r2SCAN+U gives cubic BFN (Ba2FeNbO6) in Fm-3m a mean electron mass of 2.50 electron masses.

DFT-r2SCAN predicts that LiY4CuO8 in Cmmm has a mean electron mass of 1.50 electron masses.

DFT-r2SCAN predicts that orthorhombic NaIn(TeO3)2 in Pbca has a mean electron mass of 1.20 electron masses.

DFT-r2SCAN gives trigonal CsPtAtO6 in P312 a mean electron mass of 4.80 electron masses.

r2SCAN+rVV10 predicts that K2AcUSe4 in P2/m has a mean electron mass of 0.44 electron masses.

r2SCAN+rVV10 gives α-zirconium diiodide in P21/m a mean electron mass of 1.10 electron masses.

r2SCAN+rVV10 predicts that orthorhombic Rb4OSe in Fddd has a mean electron mass of 0.34 electron masses.

r2SCAN+rVV10 predicts that tetragonal Rb2ThI5Br in I4mm has a mean electron mass of 2.40 electron masses.

r2SCAN+rVV10 gives orthorhombic AgZn2Cl5 in Cmcm a mean electron mass of 0.45 electron masses.

r2SCAN+rVV10 gives orthorhombic silicon monotelluride (SiTe) in Cmc21 a mean electron mass of 0.25 electron masses.

r2SCAN+rVV10 predicts that monoclinic NaLiGaBr3 in P21/m has a mean electron mass of 0.68 electron masses.

r2SCAN+rVV10 predicts that orthorhombic FrAgCu2Cl4 in I222 has a mean electron mass of 0.58 electron masses.

DFT-r2SCAN gives tetragonal FrAgF3 in I4/mcm a mean electron mass of 0.75 electron masses.

r2SCAN+U predicts that orthorhombic AgNiCo2F8 in Cmmm has a mean electron mass of 2.00 electron masses.

DFT-r2SCAN predicts that orthorhombic La3ScO6 in Cmc21 has a mean electron mass of 1.40 electron masses.

r2SCAN+U+rVV10 predicts that Tl2WOF5 in I4mm has a mean electron mass of 0.74 electron masses.